We ran r²SCAN+rVV10 on CrS₄V (C2) and found that its magnetic moment is 0.50 μ_B/atom.
When fluorine interstitial migration in β-Ga₂O₃ (+1 charge state) is calculated with RPA+ on r²SCAN's orbitals (remark: The lowest form's or the saddle's largest moves, in the smaller cell and then in HSE06, add up to over 0.8 Å, so HSE06's value is less sure; At the highest saddle the closed shell isn't the lowest electronic state; this method missed its lab check), the energy barrier to migration along [0 1 0] is 1.41 eV.
When Cr on Be's site in chalcopyrite BeSiAs2 (I-42d) (in the growth that favours it most) is calculated with r²SCAN with HSE06 band edges, the energy of formation for net charge +2 with the electron chemical potential at the VBM is 1.14 eV, the energy of formation for net charge +1 with the electron chemical potential at the VBM is 1.01 eV, the energy of formation for net charge 0 with the electron chemical potential at the VBM is 1.50 eV and the energy of formation for net charge -1 with the electron chemical potential at the VBM is 2.76 eV.
When a neutral Te vacancy in Ba2MnTe3 (Pnma) (site 4c at 0.19 0.25 0.78, Te-rich) is calculated with r²SCAN+rVV10, the formation energy without structural relaxation is 4.14 eV and the change in total magnetization is 0.0 μB.